Ga7As5Se3 (#198) by r²SCAN+rVV10 -> net moment 0.00 μB per atom
rock-salt PbSe (Fm-3m) by HSE06 -> calculated band gap 0.75 eV [expt.: band gap 0.27 eV (halite)]